First-principles data

formula  method  remark  thermochemical onset at 0 K [eV]
gas-phase dissociative ionization e⁻ + SnCl(OEt) → Sn(OEt) + Cl⁺ + 2 e⁻  B2GP-PLYP-D3(BJ)//ωB97X-D3(BJ)  not checked against measurements  17.05
gas-phase dissociative ionization e⁻ + ScCl2(OEt) → ScCl(OEt) + Cl⁺ + 2 e⁻  PBE0-D3(BJ)//ωB97X-D3(BJ)  not checked against measurements  18.17
the gas-phase dissociative ionization e⁻ + AlHEt → AlEt⁺ + H + 2 e⁻  B2GP-PLYP-D3(BJ)//ωB97X-D3(BJ)  not checked against measurements  9.36
ion-pair production in the gas phase (e + TaF3Cl2 → TaF3Cl⁺ + Cl⁻ + e)  r2SCAN-D4//ωB97X-D3(BJ)  not checked against measurements  8.12
the gas-phase dissociative electron attachment e⁻ + SiI(NMe2) → SiI + NMe2⁻  r2SCAN-D4//ωB97X-D3(BJ)  not checked against measurements  3.26
gas-phase dissociative ionization e⁻ + GaMe2Cl → GaMeCl + CH3⁺ + 2 e⁻  r2SCAN-D4//ωB97X-D3(BJ)  not checked against measurements  13.09
ion-pair production in the gas phase (e + MoO2Br2 → MoO2Br⁺ + Br⁻ + e)  PBE0-D3(BJ)//ωB97X-D3(BJ)  not checked against measurements  9.55
the gas-phase dissociative ionization e⁻ + RhH(PF3)2 → RhH(PF3) + PF3⁺ + 2 e⁻  r2SCAN-D4//ωB97X-D3(BJ)  not checked against measurements  12.71
gas-phase reaction e + RuO2Br2 → RuOBr2 + O⁺ + 2e  PBE0-D3(BJ)//ωB97X-D3(BJ)  not checked against measurements; a ground state's spin is unsure  17.56
gas-phase dissociative ionization e⁻ + Ti(NMe2)2(OH) → Ti(NMe2)(OH)⁺ + NMe2 + 2 e⁻  ωB97M-V//ωB97X-D3(BJ)  not checked against measurements  9.63
gas-phase dissociative electron attachment e⁻ + Ga(C5Me5)Me2 → GaMe2⁻ + C5Me5  r2SCAN-D4//ωB97X-D3(BJ)  not checked against measurements  1.63
the gas-phase dissociative electron attachment e⁻ + MoMeCl → MoMe + Cl⁻  B2GP-PLYP-D3(BJ)//ωB97X-D3(BJ)  not checked against measurements  0.55
electron-impact dissociative attachment of PI2 gas forming PI and I⁻  ωB97M-V//ωB97X-D3(BJ)  not checked against measurements  -0.95
the gas-phase ion-pair formation e⁻ + Zr(MeCp)Me(OMe) → Zr(MeCp)(OMe)⁺ + CH3⁻ + e⁻  PBE0-D3(BJ)//ωB97X-D3(BJ)  not checked against measurements  8.57
ion-pair production in the gas phase (e + RuF(NH2) → Ru(NH2)⁺ + F⁻ + e)  r2SCAN-D4//ωB97X-D3(BJ)  not checked against measurements  9.14
the gas-phase dissociative electron attachment e⁻ + ZnH(OtBu) → Zn(OtBu)⁻ + H  CCSD(T)//ωB97X-D3(BJ)  not checked against measurements  1.76